Simulation summary

1. Cu9Pd2Li in P-3m1, no. 164: DFT (LDA) density of states within about 0.4 eV of the Fermi level 0.321 states/eV per atom
2. CdMg2Zn2STe4 in Cm: DFT-PBEsol mean electron effective mass 0.13 electron masses
3. ScAuAg in I4mm: DFT-r2SCAN density of states within about 0.4 eV of the Fermi level 0.349 states/eV per atom
4. BeZn3SSe3 in P3m1: DFT-PBEsol static dielectric constant 9.2
5. SnTe2 in P-3m1, no. 164: BEEF-vdW formation energy -0.10 eV per atom
6. Ta5Sc in P-62m, no. 189: DFT-PBEsol formation energy 0.31 eV per atom
7. GaSiO3 in P-31m, no. 162: HSE06+BSE refractive index at 589 nm with excitons 1.905
8. CsNaLi2Te2 in P4mm: TASK calculated smallest direct gap 4.286 eV
9. SrNaP in P-62m, no. 189: DFT (LDA) formation energy -0.87 eV per atom
10. ScPd2Si2 in I4/mmm: DFT-PBEsol lowest optical phonon at the zone centre (negative if imaginary) 90.73 cm⁻¹
11. OsFrF6 in R-3m, no. 166: DFT-HSE06 volume 20.7 Å³ per atom
12. AuLa2LiO2Te2 in P-4m2, no. 115: r2SCAN+D4 (remark: without LO-TO splitting) highest zone-center phonon frequency 411 cm⁻¹
13. Zn2SCl2 in P-3m1, no. 164: r2SCAN+D3(BJ) calculated smallest direct gap 2.555 eV
14. RhIrMo2 in P4/mmm, no. 123: RPA@r2SCAN formation energy -0.26 eV per atom
15. Cd4Mg2S3Se3 in P3m1, no. 156, +2% (0001) biaxial strain, out-of-plane dimension fixed: DFT-PBEsol (remark: doubtful) mean electronic relative permittivity 6.034, long-wavelength refractive index (mean over directions) 2.456
16. CdAg2SiSe2Te2 in C2, no. 5: DFT-r2SCAN elastic Debye temperature 176.3 K
17. BaCaPdO4 in P2/m: DFT-r2SCAN formation energy -1.98 eV per atom
18. ordered In0.25Ga0.75P0.25As0.75 in R3m, no. 160: GAM (remark: without LO-TO splitting) highest zone-center phonon frequency 315 cm⁻¹
19. RhNiF6 in R-3, no. 148, biaxial ε_∥ = +2.4%, (0001) plane: DFT (LDA) calculated band gap 0.00 eV
20. In3AlSb4 in P-43m: DFT-PBEsol volume 33.1 Å³ per atom
21. AgCuAl2S4 in I-42m: DFT-PBEsol (remark: doubtful) static dielectric constant 8.7
22. SrSnP2O8 in C2/m: r2SCAN+D3(BJ) mean electron effective mass 0.63 electron masses
23. HgLi2Br4 in I-42m, no. 121: DFT-r2SCAN static dielectric constant 6.5
24. NiIrW2 in Pmm2, no. 25, uniaxially strained by -3% along [100]: DFT-PBEsol volume 13.7 Å³ per atom